Simulation summary

MoB2O6 (C2, no. 5), gap: HSE06, wavelength: 589, thickness: 500 / r²SCAN with independent particles and HSE06's gap, at 589 nm / refractive index at 589 nm, if that lies below the direct gap: 1.71 / birefringence at 589 nm, if that lies below the direct gap: 0.042